{"formula": "CaVNiP2", "sg": "I-4m2", "xc": "DFT (r2SCAN)", "avg. Im ε_inter for λ from 800 to 2500 nm": 17}